compound & space group & case & method & remark & result \\
\hline
Co-Pd-Ni compound Co3PdNi2 & Amm2 & - & HSE06 hybrid DFT & - & net spin moment 1.29 Bohr magnetons per atom \\
ordered Ba1.5Sr0.5NiAsO6 & P-4m2 & - & CHGNet 0.3.0 (machine-learned potential) & - & elastic modulus C44 67.02 GPa; Poisson's ratio (Voigt–Reuss–Hill average) 0.312; longitudinal sound velocity vl (polycrystalline) 6.073 km/s; transverse sound velocity vt of the polycrystalline aggregate 3.172 km/s; Debye temperature from elastic wave velocities 451.4 K \\
Pt-Pd-Co compound PtPd3Co4 & I4/mmm & - & rMS-RPBEl & - & calculated VBM–CBM gap 0.00 eV \\
Zr4FeCu3 & P4/mmm & - & DFT (PBEsol) & - & transverse sound velocity vt of the polycrystalline aggregate 2.055 km/s; Debye temperature from elastic wave velocities 271.8 K \\
Ta-Ti-W-Pt compound Ta3TiW2Pt2 & I4mm & - & DFT (PBEsol) & - & heat of formation -0.38 eV per atom \\
CuPt-ordered GaP0.5As0.5 & - & at 0.5 GPa & r2SCAN meta-GGA & - & volume strain εV -0.617 % \\
Nb3Si2 (niobium silicide) & P4/mbm & -3% biaxial strain in the (110) plane, other dimensions held & r2SCAN meta-GGA & - & electronic density of states near the Fermi level (within about 0.2 eV) 0.630 states/eV per atom; ΔE vs. the undeformed cell 47.17 meV per atom; mean in-plane stress σ∥ (positive = tensile) -16.60 GPa \\
Mg2Cd2ZnTe5 & Imm2 & - & PET-OMat-S (machine-learned potential) & - & heat of formation -0.63 eV per atom \\
Rh & Fm-3m & -1.2% uniaxial strain along [111] & TM & - & electronic density of states near the Fermi level (within about 0.2 eV) 1.304 states/eV per atom; average band velocity magnitude at EF 6.084 10⁵ m/s; ΔE vs. the undeformed cell 3.441 meV per atom; uniaxial stress σ (positive in tension) -6.545 GPa \\
TiTa2Si2 (titanium tantalum silicide) & P4/mbm & - & r2SCAN meta-GGA & - & mean atomic volume 15.4 Å³/atom \\
Cu-Mo compound CuMo8 & I4/mmm & +1.5% uniaxial strain along [110], other dimensions held & r2SCAN meta-GGA & - & calculated VBM–CBM gap 0.00 eV \\
Ti3HfCN3 & P4/mmm & +4.5% uniaxial strain along [110] & rev-vdW-DF2 & - & electronic density of states near the Fermi level (within about 0.2 eV) 0.401 states/eV per atom \\
Pt-Cu compound Pt5Cu & P-62m & - & HSE06 hybrid DFT & - & heat of formation 0.00 eV per atom \\
Pb3SiSe & Imma & - & DFT (PBEsol) & - & electronic density of states near the Fermi level (within about 0.2 eV) 0.366 states/eV per atom \\
AsCl3 & R-3 & at 2 GPa & evGW0@PBEsol & - & calculated VBM–CBM gap 5.70 eV \\
CaC4O4 & I4_1/amd & -1.6% uniaxial strain along [100] & LAK & - & effective mass of electrons 1.96 m₀ \\
Fe-Pt-Ni compound FePtNi14 & Amm2 & -1.5% biaxial strain in the (100) plane & HSE06 hybrid DFT & - & calculated VBM–CBM gap 0.00 eV \\
Mg-Mn-Al compound MgMn2Al5 & I4/mmm & - & SOGGA11 & doubtful: it includes the strain energy of another functional's geometry & heat of formation -0.11 eV per atom \\
CuCr2IO6 & R3 & - & DFT (PBEsol) & - & net spin moment 0.60 Bohr magnetons per atom \\
Sn3Te4 & R-3m & +0.75% biaxial strain in the (0001) plane & DFT-LDA & - & calculated VBM–CBM gap 0.00 eV \\
ordered Mg0.25Cd0.25Zn0.5O & R3m & - & DFT (PBEsol) & - & mean atomic volume 12.9 Å³/atom \\
Cr-Fe-Co compound Cr3FeCo4 & I4/mmm & - & PET-OMat-S (machine-learned potential) & - & incompressibility 151 GPa \\
Ti-Co-Al compound Ti2Co3Al & P4/mmm & - & vdW-DF-C09 & - & calculated VBM–CBM gap 0.00 eV \\
Sc-Rh-Co-Hg compound Sc4RhCo2Hg & R-3m & -1.2% biaxial strain in the (0001) plane & DFT (PBEsol) & - & net spin moment 0.04 Bohr magnetons per atom \\